Q: What does HISS give for UPtSn (P-62m, no. 189) (under uniaxial strain of +1.5% in the [1-100] direction, other dimensions fixed)?
A: The net magnetic moment is 1.04 μB per atom.

Q: What does r2SCAN give for HfTiRhCu3 (P4mm)?
A: The density of states within about 0.2 eV of the Fermi level is 0.439 states/eV per atom, the spin polarisation near the Fermi level is 15.07 % and the largest spin moment on one atom is 0.312 μB.

Q: What does HSE06 give for Nb2AlN (P63/mmc, no. 194) (under biaxial strain of +2.4% in the (10-10) plane)?
A: The calculated band gap is 0.00 eV.

Task: estimate the PBEsol result for Al4SiC4 (P63mc) (-1% uniaxial strain along [0001]).
Answer: energy relative to the unstrained cell 1.361 meV/atom and uniaxial stress, positive in tension -3.825 GPa

Task: estimate the mBJ result for YGeTaO6 (P312, no. 149) (under biaxial strain of -1% in the (0001) plane).
Answer: median energy of the optical transitions 10.66 eV

Q: What does r2SCAN give for Fe2PtAgNi4 (P4/mmm, no. 123)?
A: The volume is 12.4 Å³ per atom.

Task: estimate the BLYP result for InAl3N2P2 (Cmm2, no. 35) (same cell size and shape as InAl3N2As2).
Answer: density of states within about 0.2 eV of the Fermi level 0.212 states/eV per atom

Q: What does MACE-MPA-0 (machine-learned potential) give for MnRhCoGe (F-43m, no. 216)?
A: The formation energy is -0.32 eV per atom.

Task: estimate the r2SCAN+D3(BJ) result for C4H6O2 (Fdd2, no. 43).
Answer: lattice constant b 27.03 Å, density 1.323 g/cm³ and mean distance to the nearest neighbour 1.079 Å

Task: estimate the r2SCAN result for Rb3CoH6 (Fm-3m).
Answer: formation energy -0.27 eV per atom

Task: estimate the PET-OMat-S (machine-learned potential) result for Co4AgRu5 (P4/mmm).
Answer: volume 12.9 Å³ per atom

Task: estimate the r2SCAN result for VFeCoSi (P4222, no. 93).
Answer: density of states within about 0.4 eV of the Fermi level 0.567 states/eV per atom, spin polarisation near the Fermi level 78.28 % and largest spin moment on one atom 1.054 μB

Q: What does r2SCAN give for YSc2Ga2N5 (I4/mmm, no. 139) (remark: doubtful)?
A: The mean electron effective mass is 0.43 electron masses.

Q: What does r2SCAN give for MnCr3Te4 (P-42m, no. 111)?
A: The formation energy is -0.21 eV per atom.

Q: What does r2SCAN give for CsHg2TlTe4 (I222)?
A: The bulk modulus is 12 GPa.

Q: What does LDA give for Mg3Sn4GeO8 (Pm, no. 6) (pressurized to 6 GPa)?
A: The calculated smallest direct gap is 0.669 eV.

Task: estimate the LDA result for SrPtO3 (P6322, no. 182).
Answer: calculated smallest direct gap 2.139 eV

Task: estimate the vdW-DF2 result for HfTiGe2O8 (I-4) (+1.6% biaxial strain in the (001) plane).
Answer: calculated band gap 2.29 eV

Q: What does PET-OMat-S (machine-learned potential) give for Sr2Cu2HfSe5 (C2/m, no. 12)?
A: The bulk modulus is 46 GPa.

Task: estimate the r2SCAN result for PtCo2PdNi4 (Pmmm, no. 47) (under uniaxial strain of +1% in the [100] direction, other dimensions fixed) (remark: doubtful: the cells may be in different spin or electronic states, so their differences needn't come from the stated change).
Answer: net magnetic moment 0.98 μB per atom

Task: estimate the BLYP result for MoTlOF2 (P4/mmm) (Pmmm order).
Answer: density of states within about 0.4 eV of the Fermi level 0.560 states/eV per atom

Q: What does DD-RSH-CAM give for BaCaSbH (P63mc, no. 186)?
A: The calculated band gap is 2.49 eV.

Q: What does PBEsol give for CrMnPt4Al2 (P4mm)?
A: The lattice constant a is 3.981 Å, the lattice constant c is 7.168 Å, the density is 13.76 g/cm³ and the mean distance to the nearest neighbour is 2.667 Å.

Q: What does PBEsol give for Co2AgCu (P4mm, no. 99)?
A: The density of states within about 0.4 eV of the Fermi level is 0.830 states/eV per atom, the spin polarisation near the Fermi level is -54.83 % and the largest spin moment on one atom is 1.633 μB.